Calculated properties

ZrB2 [P6/mmm], dissolved Sc, rich limits set by the pure elements or spontaneous vacancies, ignoring other compounds / r2SCAN (remark: this method missed its lab check; may not be converged with the cell's size; this route is in doubt) / equilibrium activation energy for diffusion by the Zr vacancy mechanism, relative to its most stable site (Zr-rich limit) 11.30 eV / equilibrium activation energy Q for diffusion via Zr vacancies in the B-rich limit, measured from its lowest-energy site 8.10 eV